Computed values

compound & space group & system & functional & remark & result \\
\hline
zinc blende boron arsenide & - & Ge_B defect & r2SCAN with HSE06 band edges + a hydrogenic model with r2SCAN's band mass & this method missed its lab check & (0/+1) charge transition level above the VBM 1.78 eV; (0/+1) charge transition level below the CBM 0.05 eV \\
m-zirconium dioxide & - & Te_O defect, O site with Zr coordination number 4 and average bond distance 2.21 Å, supercell moment 0 μB for charge +4, 1 μB for charge +3 & DFT-HSE06 & it has rearranged away from the named sites; one charge is never the lowest (negative U); an unsure charge correction; the host also self-traps holes; such energies were too low in their lab check & E_em^vert (h⁺ capture, initial q = +3) 1.55 eV; Franck-Condon photoionization energy for hole release from charge +4 4.38 eV \\
cubic diamond (carbon) & - & Pt_i defect & DFT-r2SCAN & - & Pt–C nearest-neighbour bond length for charge +2 1.82 Å; Pt–C nearest-neighbour bond length for charge +1 1.82 Å; Pt–C nearest-neighbour bond length for charge 0 1.81 Å; Pt–C nearest-neighbour bond length for charge -1 1.83 Å \\
In-Ga-Zn oxide (amorphous, 5:1:3 metal atomic ratio) & - & O atom (bonded to 4 In; 2.78 Å from the defect) at interstitial H (charge -1; as a hydroxyl; nearest metals Ga at 2.4 Å, In at 2.4 Å, In at 2.7 Å, Ga at 2.9 Å and In at 2.9 Å) & DFT-r2SCAN & such values missed their lab check; a learned potential made the glass; the structure isn't a minimum in HSE06; metals trap two of the electrons, and in HSE06 such forms are almost never as stable as charge +1; includes a lasting rearrangement of the glass & C_Q(¹⁷O) -1.50 MHz; quadrupolar asymmetry 0.59 \\
the reaction HN(CH3)2* → N(CH3)2* + H* on Si-terminated tetragonal MoSi2(112) precovered with 14.5 Si per nm² & - & 1.24 nm² cell & harmonic transition-state theory on r2SCAN+rVV10//rev-vdW-DF2 & the same calculation in rev-vdW-DF2 missed its lab check on clean surfaces' barriers; the layer is metastable & log10 of the reverse rate coefficient in s⁻¹ per surface site at 300 °C, for unit coverages of the reacting species 0.9; reactive sticking coefficient at 300 °C (log10) 0.0 \\
otherwise saturated Cl/Si(001)-(2×1) surface & - & reaction SiH3Cl(g) → SiH2Cl* + H* (dissociative adsorption) at the two atoms of one dimer (bare Si and bare Si), 2.36 nm² supercell & transition-state theory on r2SCAN+rVV10 & this method missed its lab check on barriers & lg(k/s⁻¹) for passage over the barrier from the adsorbed state at 1000 °C 12.1 \\
amorphous Ga2O3 & - & Ga atom (bonded to 4 O; 3.20 Å from the defect) at interstitial H (charge +1; as a hydroxyl; nearest metals Ga at 2.3 Å, Ga at 2.3 Å, Ga at 2.8 Å, Ga at 2.8 Å and Ga at 3.2 Å) & LAK on r2SCAN geometries & such values missed their lab check; a learned potential made the glass & ⁷¹Ga quadrupole coupling C_Q (eQV_zz/h) 10.5 MHz \\
clean ruthenium (0001) surface & - & reaction C5H9O2* → C4H9* + CO2 at a full inhibitor layer of pivalic acid (bound by tBuCOOH → C5H9O2* + ½ H2; 3.8 per nm²), 1.57 nm² supercell & RPBE//r2SCAN+rVV10 & r2SCAN+rVV10 missed its lab check on layers' densities and losses; other bonds change too & reaction energy ΔE, products in the adsorbed state 1.76 eV; energy change of reaction, with the gaseous product released from the surface 0.37 eV; energy required to desorb the gaseous product -1.39 eV \\
substitutional Nb on the Zr site in freestanding 1T-ZrSe2 monolayer & - & - & DFT-HSE06 & r2SCAN+rVV10 and HSE06 give different structures; such sites, shapes and spins missed their lab check & d(Nb–Se) to the nearest neighbour at q = +1 2.50 Å; Nb Bader charge, charge state +1 1.88 e \\
gas-phase dissociative ionization e⁻ + CMe4 → tBu⁺ + CH3 + 2 e⁻ & - & parent molecule: neopentane & ωB97M-V//ωB97X-D3(BJ) & - & thermodynamic threshold energy at 0 K 10.28 eV \\
amorphous ternary oxide containing gallium and zinc in a mole ratio of 1 to 5 & - & O atom (bonded to 4 Zn; 3.06 Å from the defect) at interstitial H (charge +1; as a hydroxyl; nearest metals Zn at 2.4 Å, Zn at 2.6 Å, Zn at 2.6 Å, Zn at 2.6 Å and Zn at 2.7 Å) & LAK on r2SCAN geometries & such values missed their lab check; a learned potential made the glass & C_Q(¹⁷O) -1.09 MHz \\
decomposition of surface-bound SiH4 to surface-bound SiH3 and hydrogen adatom on Mo(111) & - & - & optB88-vdW//rev-vdW-DF2 & the same calculation in rev-vdW-DF2 missed its lab check; it probably has a faster way to split; no saddle was found on the path & E_max(proposed path) − E(adsorbed reactant) 0.00 eV; maximum energy along the proposed reaction path, relative to the gas-phase reactant -1.29 eV \\
gaseous BMe2(OCH2CF3)⁺ & - & doublet, cation of: dimethyl(2,2,2-trifluoroethoxy)borane & ωB97X-D3(BJ) & - & shortest center-to-ligand B-C distance 1.602 Å; center-to-ligand d_max(B–C) 1.713 Å; B–O distance 1.289 Å; C–B–C angle 106 degrees; smallest C–B–O valence angle 123 degrees; ∠(C–B–O)_max 131 degrees \\
Mg impurity at the fcc Cu Σ9 (221)[1-10] symmetric tilt GB & - & replacing Cu, 1.3 solute atoms per nm² & DFT-r2SCAN & - & smallest distance between an magnesium atom and any copper atom 2.42 Å; Bader-analysis charge state of the magnesium solute (negative = electrons gained) 1.59 e; expansion normal to the boundary relative to the clean boundary 0.03 Å \\
low quartz (silica) & - & vanadium atom occupying a Si lattice site, charge 0, spin 1/2, about C2 symmetry, nucleus: O with 2 Si at 1.61 Å, 3.59 Å from the atom with the most spin, mean of 2 alike & DFT-HSE06 & - & isotropic hyperfine parameter a for ¹⁷O -0.95 MHz; A_dip(¹⁷O) (A∥ = A_iso + 2A_dip) -0.29 MHz; nuclear quadrupole coupling constant of ¹⁷O -5.39 MHz; η_EFG 0.22; integrated spin magnetization in the atom's Voronoi volume 0.001 electrons \\
TiSi & Pnma & free-standing 0.5 nm thick (001) film, 8 atomic layers, both faces Si/Ti-terminated and cut 1.13 Å above the next Si/Ti layer & DFT-r2SCAN & - & relaxed interlayer spacing d_1,2 (layers numbered from the top, negative as they have exchanged places) -0.214 Å; relaxed d_2,3 (top layer = 1) 0.982 Å; relaxed d_3,4 (top layer = 1) 0.205 Å \\